When rhombohedral CuLaO3 (-0.5% biaxial strain in the (10-10) plane) is calculated with DFT-PBEsol, the DOS within ~0.2 eV of EF is 0.270 states/eV per atom, the strain energy Es is 0.365 meV atom⁻¹ and the avg. in-plane stress (+ = tension) is -1.160 GPa. When Ti2WIn (P4/mmm) (+3% uniaxial strain along [110], other dimensions held) is calculated with TM, the DOS within ~0.2 eV of EF is 0.625 states/eV per atom, the Fermi velocity averaged over the Fermi surface is 3.435 10⁵ m/s, the strain energy Es is 11.65 meV atom⁻¹ and the σ (uniaxial, tension positive) is 7.807 GPa. We ran r2SCAN+SOC on Ag2ZnZr (I-4m2, tetragonal) and found that its DOS within ~0.2 eV of EF is 0.385 states/eV per atom and its Fermi velocity averaged over the Fermi surface is 4.899 10⁵ m/s. We ran DFT (r2SCAN) on IrRh2Ti3 (P4/mmm, tetragonal) and found that its DOS within ~0.2 eV of EF is 1.026 states/eV per atom. When Ag2AlLa3 (P-3m1, trigonal) is calculated with DFT (LDA), the DOS within ~0.2 eV of EF is 1.068 states/eV per atom. When ordered MgLaCuSi1.5Ge0.5 (C2, monoclinic) is calculated with hybrid DFT (HSE06), the DOS within ~0.2 eV of EF is 0.304 states/eV per atom. We ran vdW-DF3-opt1 on CNNbTi (I-4m2, tetragonal) and found that its DOS within ~0.2 eV of EF is 0.369 states/eV per atom. We ran hybrid DFT (HSE06) on AuPt (R-3m, rhombohedral) and found that its DOS within ~0.2 eV of EF is 0.373 states/eV per atom and its Fermi velocity averaged over the Fermi surface is 9.418 10⁵ m/s. We ran DFT (r2SCAN) on BMg (R-3m, rhombohedral) and found that its DOS within ~0.2 eV of EF is 0.214 states/eV per atom, its Fermi velocity averaged over the Fermi surface is 7.324 10⁵ m/s, its Drude plasma energy ħω_p averaged over directions is 5.782 eV, its bare in-plane plasma frequency ωp,ab is 6.210 eV, its c-axis Drude plasma frequency is 4.812 eV and its bulk resistivity × MFP, directional mean is 13.43 10⁻¹⁶ Ω m². When C2MoSiW2 (Amm2, orthorhombic) is calculated with DFT-PBEsol, the DOS within ~0.2 eV of EF is 0.425 states/eV per atom, the Hill shear modulus is 123.3 GPa, the Young's modulus E in the Hill approximation is 324.5 GPa, the Drude plasma energy ħω_p averaged over directions is 3.616 eV, the bulk resistivity × MFP, directional mean is 15.52 10⁻¹⁶ Ω m² and the Poisson's ratio (Hill) is 0.316. We ran AM05 on MoAl (Cm) and found that its DOS within ~0.2 eV of EF is 0.702 states/eV per atom. When ZrTa2W3 (P4/mmm) (on the lattice of ZrTa2Nb3) is calculated with MS1, the DOS within ~0.2 eV of EF is 1.036 states/eV per atom. We ran hybrid DFT (HSE06) on CuInSc (P63/mmc, hexagonal) and found that its DOS within ~0.2 eV of EF is 0.540 states/eV per atom, its Hill shear modulus is 49.03 GPa, its Young's modulus E in the Hill approximation is 122.9 GPa, its elastic stiffness coefficient c11 is 168.6 GPa, its elastic stiffness coefficient c12 is 69.73 GPa and its elastic stiffness coefficient c13 is 43.93 GPa. When ordered Ti0.5Zr0.5VN2 (P3m1, trigonal) is calculated with DFT (r2SCAN), the DOS within ~0.2 eV of EF is 0.547 states/eV per atom. When CaCo2SbSi (I4mm, tetragonal) (-1.2% biaxial strain in the (001) plane) is calculated with DFT (r2SCAN), the DOS within ~0.2 eV of EF is 0.464 states/eV per atom, the strain energy Es is 2.434 meV atom⁻¹ and the avg. in-plane stress (+ = tension) is -2.155 GPa. When AgMoPt (I4mm, tetragonal) (on the lattice of MoRhPt) is calculated with rSCAN, the DOS within ~0.2 eV of EF is 0.504 states/eV per atom and the Fermi velocity averaged over the Fermi surface is 5.728 10⁵ m/s.